Simulation summary

Hf5NbPd2 (I4/mmm, no. 139) by SevenNet-l3i5 (machine-learned potential) -> bulk modulus 137 GPa
YTiIr2 (P4/mmm) by DFT (PBEsol) -> bulk modulus 182 GPa
Y2SSe2 (Immm, no. 71) by DFT (LDA) -> bulk modulus 51 GPa
La3YS6 (P3m1) by DFT (PBEsol) -> bulk modulus 64 GPa
Al3GaGeSb2Te (Cm, no. 8) by DFT (PBEsol) -> bulk modulus 53 GPa
Mg4Sc4ZnCu (Cmmm, no. 65) by PET-MAD-S 1.6 (machine-learned potential) -> bulk modulus 51 GPa
VWIr2 (Cmmm, no. 65) by DFT (PBEsol) -> bulk modulus 332 GPa
Sr2MgO2ClBr (I4mm) by MACE-MPA-0 (machine-learned potential) -> bulk modulus 41 GPa
CaN2Cl2 (C2/m, no. 12) by rVV10 -> bulk modulus 11 GPa
BiTeO (I4/mmm) by PET-OMAD-S (machine-learned potential) -> bulk modulus 68 GPa
YAsO3 (R3m, no. 160) by DFT (PBEsol) -> bulk modulus 73 GPa
CdZn4Te4S (I-4, no. 82) by DFT (LDA) -> bulk modulus 57 GPa
Zn4SSe2Te (I-42m) by Stillinger-Weber (force field) -> bulk modulus 76 GPa
MgMn3SeTe3 (C2, no. 5) by DFT (r2SCAN) -> bulk modulus 42 GPa
Ni6Ge2Si (P-62m, no. 189) by DFT (PBEsol) -> bulk modulus 187 GPa
BaSr3Ca2O6 (C2/m) by SevenNet-l3i5+D3(BJ) (machine-learned potential) -> bulk modulus 87 GPa
AgAuCuVTe4 (P222, no. 16) by HISS -> bulk modulus 24 GPa
InGaBi2 (I-42d) by PET-MAD-S 1.6 (machine-learned potential) -> bulk modulus 36 GPa
LiYRhSb (F-43m, no. 216) by PET-OMAD-S (machine-learned potential) -> bulk modulus 100 GPa
La2Ni2Ga (Immm, no. 71) by SevenNet-l3i5 (machine-learned potential) -> bulk modulus 82 GPa
Ca2AgInSe4 (I-42m, no. 121) by PET-OMAD-S (machine-learned potential) -> bulk modulus 40 GPa
HgZn3SSe3 (P3m1) by DFT (PBEsol) -> bulk modulus 62 GPa
K2AuBi (Cmcm, no. 63) by DFT (PBEsol) -> bulk modulus 17 GPa
Pd2Pt2Al (C2/m, no. 12) by EAM (force field) -> bulk modulus 227 GPa
Mg2CdZnO4 (Cm, no. 8) by MACE-MPA-0+D3(BJ) (machine-learned potential) -> bulk modulus 110 GPa
Ti4In3 (P6/mmm, no. 191) by hybrid DFT (HSE06) -> bulk modulus 108 GPa
KScTe2 (P6_3/mmc, no. 194) by MACE-MPA-0 (machine-learned potential) -> bulk modulus 29 GPa
Sr2AuSi (Amm2) by DFT (PBEsol) -> bulk modulus 43 GPa
FrCu3S2 (P-3m1, no. 164) by DFT (PBEsol) -> bulk modulus 19 GPa
TaAuAl (P6_3/mmc, no. 194) by hybrid DFT (HSE06) -> bulk modulus 183 GPa
RbSnAs (P3m1, no. 156) by PET-OMat-S+D3(BJ) (machine-learned potential) -> bulk modulus 27 GPa
Li6ZrSn (Amm2, no. 38) by DFT (PBEsol) -> bulk modulus 29 GPa